DFT results

Formula & System & Theory & Remark & Log10 of the prefactor of the reaction from the adsorbed state in s⁻¹ (250 °C) & Log10 of the rate constant of the reaction from the adsorbed state in s⁻¹ (250 °C) \\
\hline
amorphous SiO$_2$ surface with an OH density of 4.1 nm⁻² & reaction O-H* + Hf(NMe2)4 → O-Hf(NMe2)3* + HNMe2 (Hf(NMe2)4 = tetrakis(dimethylamido)hafnium) at a full inhibitor layer of benzotriazole (bound by benzotriazole + OH* → C6H4N3* + H2O; 2.1 per nm²), less one molecule per cell,, 1.45 nm² supercell, gas pressure 10 Pa & transition-state theory on r²SCAN+rVV10 & not checked against measurements; one patch of a glass that a learned potential made; the reference layer relaxed to a lower form; the slab has a lower form; with estimated vibrations & 13.1 & 9.1 \\